Simulation summary

aqueous cleavage of the Si-Si bond of Si(OH)3-SiH2CH3 (a cluster model of carbon-doped silicon) by F⁻, with 3 extra explicit water molecules and 1 M etchant, via an associative route
functional: r2SCAN-D4/SMD//B3LYP-D4
remark: this method missed its lab check; in ωB97M-V/SMD it lies below a neighboring minimum, so is no barrier from that side
ΔG(TS3, H transfer) vs. separated reactants at 25 °C: 31.2 kJ/mol

solution-phase oxidation by HO2⁻ of the Ge–Si linkage in GeH2F–SiH3 (a cluster mimicking SiGe, with water as solvent), with 3 extra water molecules treated explicitly, 1 mol L⁻¹ etchant, oxidation via a multistep mechanism
functional: LC-ωPBE-D3(BJ)/SMD//B3LYP-D4
remark: this method missed its lab check; no saddle was found, so a constrained structure stands in for it
relative Gibbs energy of TS3 (Ge-Si scission, 25 °C, separated reactants = 0): 24.1 kJ/mol

silicon nitride wet-etch step in which H2O cleaves the Si-N bond of the model cluster SiF3-NHSiH3 in aqueous solution, A-type (associative) path, +1 explicit H2O, neat water
functional: LC-ωPBE-D3(BJ)/SMD//B3LYP-D4
remark: this method missed its lab check; no saddle was found, so a constrained structure stands in for it
relative Gibbs energy of TS3 (Si-N scission, 25 °C, separated reactants = 0): -2.6 kJ/mol

the aqueous cleavage of the Si-H bond of Si(CH3)3-H (a cluster model of hydrogen-rich SiC or SiCO) by OH⁻, 3 further explicit waters, etchant at 1 mol/L, associative path
functional: DLPNO-CCSD(T)/CBS//B3LYP-D4 plus ωB97M-V/SMD solvation
remark: this method missed its lab check; in ωB97M-V/SMD it lies below a neighboring minimum, so is no barrier from that side
ΔG(TS3, H transfer) vs. separated reactants at 25 °C: 37.6 kJ/mol

Si-Si bond rupture of SiF2-Si under attack by F⁻ (with NH4⁺) in aqueous solution, on an edge of a ten-atom cage of silicon with H caps, as on a (100) face (cluster model), associative route in 1 M pre-associated etchant with 3 extra explicit solvent waters
functional: ωB97M-V/C-PCM//B3LYP-D4
remark: this method missed its lab check; in ωB97M-V/SMD it lies below a neighboring minimum, so is no barrier from that side
G_rel of the 3rd TS (Si-O bond-forming step, T = 25 °C, zero at separated reactants): 39.9 kJ/mol

the aqueous cleavage of the Al-P bond of Al(OH)2(H2O)-PH2 (a cluster model of AlP) by HBr, 3 further explicit waters, etchant at 1 mol/L, its parts already together, a path on which the metal first binds the new group
functional: ωB97M-V/C-PCM//B3LYP-D4
remark: this method missed its lab check; in ωB97M-V/SMD it lies below a neighboring minimum, so is no barrier from that side; includes the metal's uptake of water; the metal may hold too few waters
relative Gibbs energy of TS3 (Al-P scission, 25 °C, separated reactants = 0): -74.3 kJ/mol

the aqueous cleavage of the Si-O bond of Si(OH)3-OHf(OH)3 (a cluster model of a silicate of Hf) by H3PO4, 3 further explicit waters, etchant at 1 mol/L, associative path
functional: r2SCAN-D4/SMD//B3LYP-D4
remark: this method missed its lab check; in ωB97M-V/SMD it lies below a neighboring minimum, so is no barrier from that side; includes the metal's uptake of water; the metal may hold too few waters; forms with a further bridge, which can be much lower, were left out
ΔG(TS3, H transfer) vs. separated reactants at 25 °C: -19.2 kJ/mol

hydrolysis of the Si–O bond in the SiO2 cluster model Si(OSiH3)F2-OSiH3 by H2O in aqueous solution, associative mechanism, in pure water, 2 extra water molecules treated explicitly
functional: r2SCAN-D4/SMD//B3LYP-D4
remark: this method missed its lab check; in ωB97M-V/SMD it lies below a neighboring minimum, so is no barrier from that side
ΔG(TS3, H transfer) vs. separated reactants at 25 °C: 32.7 kJ/mol
Gibbs free energy change at 25 °C on going from the separated reactants to transition state 4 (breaking of the Si-O bond): 41.2 kJ/mol